Calculated properties

At the SevenNet-l3i5 (machine-learned potential) level, hexagonal PdSe (P63mc) (remark: doubtful: it relaxed to a cell whose proportions differ from the given one's by over 8%) shows an energy relative to the P42/m structure of 67.95 meV/atom.
At the PET-MAD-S 1.6 (machine-learned potential) level, hexagonal PtSe (P63/mmc) shows an energy relative to the P42/m structure of 333.4 meV/atom.
According to LDA, PdS (P63mc) (remark: doubtful: it includes the strain energy of another functional's geometry) has an energy relative to the P42/m structure of 321.0 meV/atom.